Task: estimate the DFT (PBE) result for substitutional P on the O site (P$_\text{O}$) (site 4 of 4) in MgTa$_{2}$O$_{6}$ (magnesium tantalum oxide) (Pmn2$_{1}$, no. 31) (sublattice concentration 1/24) (remark: doubtful: it includes the strain energy of another functional's geometry).
Answer: substitution energy 6.78 eV